With TM, we obtain for La2SH4 (R-3m) a formation energy of -1.15 eV per atom.